Simulation summary

With r2SCAN+rVV10, we obtain for Ga-doped layered hexagonal Al0.67Sc0.33N (8.33% of cation sites, layers held flat) (in-plane lattice fixed to that of wurtzite (0001) at -3% biaxial strain, one Al28Sc16Ga4N48 special quasirandom structure) a mean Bader charge of Al of 2.51 e, a mean Bader charge of Sc of 1.84 e, a mean Bader charge of Ga of 1.66 e and a mean Bader charge of N of -2.22 e.
Calculations on Al0.67Sc0.33N in the flat-layer P6_3/mmc-type hexagonal structure (planarity imposed), with Mg on 8.33% and Hf on 8.33% of cation sites (relaxed lattice parameters and positions (zero stress), one Al24Sc16Hf4Mg4N48 SQS, no configurational averaging) with r2SCAN+rVV10 yield a mean Bader charge of Al of 2.50 e, a mean Bader charge of Sc of 1.88 e, a mean Bader charge of Hf of 2.35 e, a mean Bader charge of Mg of 1.70 e and a mean Bader charge of N of -2.22 e.
With r2SCAN+rVV10, we obtain for antipolar orthorhombic (Pbca) Hf0.5Zr0.5O2 with Al on 6.25% of the cation sites and compensating vacancies on 1.56% of the O sites (clamped to the polar phase's (001) plane at -1% biaxial strain, in its own lowest orientation, one quasi-random Hf15Zr15Al2O63 cell) a mean Bader charge of Al of 2.59 e, a mean Bader charge of Hf of 2.73 e, a mean Bader charge of Zr of 2.68 e and a mean Bader charge of O of -1.37 e.
With r2SCAN+rVV10, we obtain for Al-doped ferroelectric HfO2 (Pca21, 6.25% cation substitution, 1.56% of O sites vacant for charge compensation) with dopants filling adjacent (001) cation planes one after another (variable-cell relaxation to zero stress, Hf30Al2O63 supercell) a mean Bader charge of Al of 2.58 e, a mean Bader charge of Hf of 2.73 e and a mean Bader charge of O of -1.38 e.
With r2SCAN+rVV10, we obtain for wurtzite AlN co-doped with Mg (16.7% of cation sites) and Zr (16.7% of cation sites) (relaxed lattice parameters and positions (zero stress), one Al32Mg8Zr8N48 SQS, no configurational averaging) a mean Bader charge of Al of 2.49 e, a mean Bader charge of Mg of 1.69 e, a mean Bader charge of Zr of 2.29 e and a mean Bader charge of N of -2.33 e.
With r2SCAN+rVV10, we obtain for B-doped layered hexagonal AlN (6.25% of cation sites, layers held flat) (relaxed lattice parameters and positions (zero stress), one Al45B3N48 SQS, no configurational averaging) a mean Bader charge of Al of 2.52 e, a mean Bader charge of B of 2.25 e and a mean Bader charge of N of -2.51 e.
With r2SCAN+rVV10, we obtain for B-doped wurtzite Al0.67Sc0.33N with B on 8.33% of cation sites ((0001) thin film under 0% biaxial strain, one quasirandom Al28Sc16B4N48 supercell) a mean Bader charge of Al of 2.49 e, a mean Bader charge of Sc of 1.89 e, a mean Bader charge of B of 2.25 e and a mean Bader charge of N of -2.27 e.
Calculations on Lu-doped layered hexagonal AlN (16.7% of cation sites, layers held flat) (relaxed lattice parameters and positions (zero stress), one Al40Lu8N48 SQS, no configurational averaging) with r2SCAN+rVV10 yield a mean Bader charge of Al of 2.51 e, a mean Bader charge of Lu of 1.93 e and a mean Bader charge of N of -2.42 e.
With r2SCAN+rVV10, we obtain for zinc-blende-type Al0.75Sc0.25N alloyed with Ga at a cation fraction of 8.33% (relaxed lattice parameters and positions (zero stress), one Al32Sc12Ga4N48 SQS, no configurational averaging) a mean Bader charge of Al of 2.48 e, a mean Bader charge of Sc of 1.87 e, a mean Bader charge of Ga of 1.61 e and a mean Bader charge of N of -2.26 e.
Calculations on B-doped wurtzite AlN with B on 8.33% of cation sites ((0001) thin film under +2% biaxial strain, one quasirandom Al44B4N48 supercell) with r2SCAN+rVV10 yield a mean Bader charge of Al of 2.50 e, a mean Bader charge of B of 2.17 e and a mean Bader charge of N of -2.47 e.
Calculations on Mg+Si co-substituted AlN in the zinc blende structure (cation site fractions: Mg 16.7%, Si 16.7%) (relaxed lattice parameters and positions (zero stress), one Al32Mg8Si8N48 SQS, no configurational averaging) with r2SCAN+rVV10 yield a mean Bader charge of Al of 2.49 e, a mean Bader charge of Si of 3.14 e, a mean Bader charge of Mg of 1.69 e and a mean Bader charge of N of -2.46 e.
Calculations on cation-anion co-doped m-ZrO2 (P21/c), Al on 12.5% of cation sites, F on 6.25% of anion sites (relaxed lattice parameters and positions (zero stress), one Zr28Al4O60F4 SQS, no configurational averaging) with r2SCAN+rVV10 yield a mean Bader charge of Al of 2.60 e, a mean Bader charge of Zr of 2.69 e, a mean Bader charge of O of -1.37 e and a mean Bader charge of F of -0.85 e.
Calculations on the zinc-blende phase of Al0.75Sc0.25N in which beryllium substitutes for 4.17% of the cations and oxygen for 4.17% of the anions (relaxed lattice parameters and positions (zero stress), one Al34Sc12Be2N46O2 SQS, no configurational averaging) with r2SCAN+rVV10 yield a mean Bader charge of Al of 2.49 e, a mean Bader charge of Sc of 1.87 e, a mean Bader charge of Be of 1.73 e, a mean Bader charge of N of -2.33 e and a mean Bader charge of O of -1.60 e.
Calculations on wurtzite AlN co-doped with Ca (4.17% of cation sites) and Ti (4.17% of cation sites) (relaxed lattice parameters and positions (zero stress), one Al44Ca2Ti2N48 SQS, no configurational averaging) with r2SCAN+rVV10 yield a mean Bader charge of Al of 2.50 e, a mean Bader charge of Ca of 1.42 e, a mean Bader charge of Ti of 2.05 e and a mean Bader charge of N of -2.43 e.
Calculations on Al,Sc-codoped t-HfO2 (P42/nmc) with 6.25% Al and 6.25% Sc on the cation sublattice and 3.12% of O sites vacant for charge compensation (relaxed lattice parameters and positions (zero stress), one Hf28Al2Sc2O62 SQS, no configurational averaging) with r2SCAN+rVV10 (remark: the tetragonal cell is distorted, and is tetragonal only on average) yield a mean Bader charge of Al of 2.58 e, a mean Bader charge of Hf of 2.73 e, a mean Bader charge of Sc of 2.13 e and a mean Bader charge of O of -1.39 e.
Calculations on rock-salt AlN doped with 41.7 at.% Er (cation basis) (relaxed lattice parameters and positions (zero stress), one Al28Er20N48 SQS, no configurational averaging) with r2SCAN+rVV10 yield a mean Bader charge of Al of 2.48 e, a mean Bader charge of Er of 1.92 e and a mean Bader charge of N of -2.25 e.
With r2SCAN+rVV10, we obtain for vacancy-compensated Al-doped ZrO2 in the antipolar Pbca structure, 6.25% Al on cation sites, 1.56% V_O on O sites (film constrained in plane to the (001) net of the polar phase, biaxially strained by -2%, own lowest-energy orientation, alloy modeled by one Zr30Al2O63 SQS) a mean Bader charge of Al of 2.59 e, a mean Bader charge of Zr of 2.68 e and a mean Bader charge of O of -1.36 e.
With r2SCAN+rVV10, we obtain for wurtzite Al0.67Sc0.33N doped with Hf (6.25% of cation sites), charge-compensated by cation vacancies (2.08% of cation sites) (relaxed lattice parameters and positions (zero stress), one Al28Sc16Hf3N48 SQS, no configurational averaging) a mean Bader charge of Al of 2.49 e, a mean Bader charge of Sc of 1.88 e, a mean Bader charge of Hf of 2.33 e and a mean Bader charge of N of -2.23 e.
Calculations on Al-doped m-ZrO2 (P21/c), 18.8 cat% Al, with 4.69% compensating O vacancies (relaxed lattice parameters and positions (zero stress), one Zr26Al6O61 SQS, no configurational averaging) with r2SCAN+rVV10 yield a mean Bader charge of Al of 2.59 e, a mean Bader charge of Zr of 2.68 e and a mean Bader charge of O of -1.40 e.
Calculations on La-doped wurtzite AlN with La on 16.7% of cation sites, filling adjacent (0001) planes one after another (variable-cell relaxation to zero stress, Al40La8N48 supercell) with r2SCAN+rVV10 yield a mean Bader charge of Al of 2.48 e, a mean Bader charge of La of 1.69 e and a mean Bader charge of N of -2.35 e.
With r2SCAN+rVV10, we obtain for layered hexagonal (held flat) AlN with Sc on 50% of the cation sites (clamped to the wurtzite phase's (0001) plane at +2% biaxial strain, one quasi-random Al24Sc24N48 cell) a mean Bader charge of Al of 2.51 e, a mean Bader charge of Sc of 1.87 e and a mean Bader charge of N of -2.19 e.
With r2SCAN+rVV10, we obtain for monoclinic (P21/c) HfO2 with Al on 12.5% of the cation sites and compensating vacancies on 3.12% of the O sites, with the dopants filling adjacent cation planes in turn, normal to the polar phase's b axis (stress-free, Hf28Al4O62 cell) a mean Bader charge of Al of 2.59 e, a mean Bader charge of Hf of 2.72 e and a mean Bader charge of O of -1.40 e.
With r2SCAN+rVV10, we obtain for tetragonal (P42/nmc) Hf0.5Zr0.5O2 with Al on 3.12% of the cation sites, Y on 3.12% of the cation sites and compensating vacancies on 1.56% of the O sites (stress-free, one quasi-random Hf15Zr15AlYO63 cell) a mean Bader charge of Al of 2.59 e, a mean Bader charge of Hf of 2.73 e, a mean Bader charge of Zr of 2.69 e, a mean Bader charge of Y of 2.26 e and a mean Bader charge of O of -1.37 e.
With r2SCAN+rVV10, we obtain for monoclinic (P21/c) HfO2 with Al on 18.8% of the cation sites and compensating vacancies on 4.69% of the O sites (stress-free, one quasi-random Hf26Al6O61 cell) a mean Bader charge of Al of 2.59 e, a mean Bader charge of Hf of 2.71 e and a mean Bader charge of O of -1.41 e.
With r2SCAN+rVV10, we obtain for zinc blende AlN with Nd on 16.7% of the cation sites (stress-free, one quasi-random Al40Nd8N48 cell) a mean Bader charge of Al of 2.48 e, a mean Bader charge of Nd of 1.82 e and a mean Bader charge of N of -2.37 e.
With r2SCAN+rVV10, we obtain for B-doped wurtzite Al0.75Sc0.25N with B on 8.33% of cation sites (relaxed lattice parameters and positions (zero stress), one Al32Sc12B4N48 SQS, no configurational averaging) a mean Bader charge of Al of 2.49 e, a mean Bader charge of B of 2.25 e, a mean Bader charge of Sc of 1.88 e and a mean Bader charge of N of -2.32 e.
Calculations on zinc-blende-type Ga0.75Sc0.25N alloyed with Al at a cation fraction of 33.3% (relaxed lattice parameters and positions (zero stress), one Ga20Al16Sc12N48 SQS, no configurational averaging) with r2SCAN+rVV10 yield a mean Bader charge of Al of 2.49 e, a mean Bader charge of Sc of 1.88 e, a mean Bader charge of Ga of 1.62 e and a mean Bader charge of N of -1.97 e.
With r2SCAN+rVV10, we obtain for wurtzite AlN with Cr on 50% of the cation sites (stress-free, one quasi-random Al24Cr24N48 cell) (remark: an electronic state is unsure) a mean Bader charge of Al of 2.50 e, a mean Bader charge of Cr of 1.55 e and a mean Bader charge of N of -2.03 e.
With r2SCAN+rVV10, we obtain for rocksalt AlN co-doped with 4.17% Mg on the cation sublattice and 4.17% O on the anion sublattice (relaxed lattice parameters and positions (zero stress), one Al46Mg2N46O2 SQS, no configurational averaging) a mean Bader charge of Al of 2.54 e, a mean Bader charge of Mg of 1.72 e, a mean Bader charge of O of -1.80 e and a mean Bader charge of N of -2.54 e.
With r2SCAN+rVV10, we obtain for Y-doped wurtzite AlN with Y on 16.7% of cation sites (relaxed lattice parameters and positions (zero stress), one Al40Y8N48 SQS, no configurational averaging) a mean Bader charge of Al of 2.49 e, a mean Bader charge of Y of 1.97 e and a mean Bader charge of N of -2.40 e.
Calculations on layered-hexagonal Al0.67Sc0.33N (constrained flat) with O at a 6.25% anion-site fraction and cation vacancies at a 2.08% cation-site fraction for charge balance (relaxed lattice parameters and positions (zero stress), one Al31Sc16N45O3 SQS, no configurational averaging) with r2SCAN+rVV10 yield a mean Bader charge of Al of 2.51 e, a mean Bader charge of Sc of 1.89 e, a mean Bader charge of N of -2.30 e and a mean Bader charge of O of -1.60 e.
Calculations on In-doped layered hexagonal AlN (16.7% of cation sites, layers held flat) (in-plane lattice fixed to that of wurtzite (0001) at -2% biaxial strain, one Al40In8N48 special quasirandom structure) with r2SCAN+rVV10 yield a mean Bader charge of Al of 2.51 e, a mean Bader charge of In of 1.62 e and a mean Bader charge of N of -2.36 e.